Formula; Space group; System; Method; Remark; Result
spinel ZnNi2O4; -; -; hybrid DFT (HSE06); -; computed electronic band gap 0.0 eV
Mg2CdC3N6; C2/m; -; PET-OMat-S (machine-learned potential); -; bulk modulus K 90 GPa
FePt; -; (110)-oriented film, approximately 8 Å thick, with Co on the outermost Fe sites; DFT (PBEsol); -; net spin moment 1.4 μB/atom
Ti4AlC2As; P-6m2; neutral Al vacancy, 32-atom cell, from the pure elements; DFT (PBEsol); -; E_f 3.0 eV
ordered Sn0.5Ge0.25Si0.25(11-20) surface; R3m; 6.4 Å thick hydrogen-passivated film; AM05; doubtful: it includes the strain energy of another functional's geometry; γ (relative to bulk and molecular H2) 0.083 J m⁻²
CaCoNiAs2(1 0 0) surface; I-4m2; t_film = 6.0 Å; DFT (PBEsol); doubtful; largest local magnetic moment (spin contribution) 0.000 μ_B
ordered Sr0.5Ca0.5MgO4; P-1; -; DFT (PBEsol); -; average distance from Sr to its 6 nearest neighbors 2.511 Å
diamond-cubic Ge; Fd-3m; -; DFT (r2SCAN); -; maximum zone-centre phonon frequency ω_max of the modelled cell 296.2 cm-1
Si2GeC; P-4m2; -; DFT (PBEsol); -; "lattice constant a 3.424 Å; c-axis lattice parameter 5.121 Å"
Mo2P2O(0001) surface; R-3m; t_film = 12.4 Å; DFT (LDA); -; vacuum work function 5.0 eV
ordered Zr0.5Ti0.5O2(0 1 0) surface; P2_12_12; t_film = 5.1 Å; DFT (r2SCAN); -; E_vac − E_CBM 3.7 eV
CsRbPtCl3Br3; R3m; -; PET-OMAD-S (machine-learned potential); -; "elastic stiffness c44 5.07 GPa; maximum zone-centre phonon frequency ω_max of the modelled cell 317.8 cm-1"